| compound | case | functional | remark | EB(Pd 3d5/2) (EF = 0, calibrated to one experimental line) [eV] | ΔEB(Pd 3d5/2) relative to the substrate line [eV] |
|---|---|---|---|---|---|
| bare Pd(111) | surface Pd atom (bonded to 9 Pd, and to Cl of the adsorbate; level with the adsorbate-free surface's top heavy atom; one of 2 alike) beside intact adsorbed MoO2Cl2, coverage 0.95 per nm² | PBEsol ΔSCF on r2SCAN+rVV10 geometries | its lab check passed, but had no case like this; at best metastable, as a reacted form is lower | 335.17 | 0.09 |